Calculated properties

HSE06 (relaxed in HSE06) gives an extra H atom placed interstitially in amorphous In-Ga-Sn-Zn oxide with In:Ga:Sn:Zn = 2:1:1:2 (averaged over sites) (remark: a learned potential made the glass; not checked against measurements; some of its traps are shallow in r2SCAN, and may ionise in a larger cell) an energy of a hydroxyl with two nearby trapped electrons relative to the hydride in charge state -1 of -0.54 eV. HSE06 (relaxed in HSE06) predicts that interstitial H in amorphous In-Sn-Zn oxide (In:Sn:Zn = 4:1:1) (mean over sites) (remark: a learned potential made the glass; not checked against measurements; some of its traps are shallow in r2SCAN, and may ionise in a larger cell) has an energy of a hydroxyl with two nearby trapped electrons relative to the hydride in charge state -1 of -0.56 eV. DD-PBE0 predicts that amorphous indium zinc oxide (In:Zn = 1:5 in atomic ratio) with interstitial hydrogen (averaged over sites) (remark: a learned potential made the glass; not checked against measurements; some of its traps are shallow in r2SCAN, and may ionise in a larger cell) has an energy of a hydroxyl with two nearby trapped electrons relative to the hydride in charge state -1 of -0.15 eV.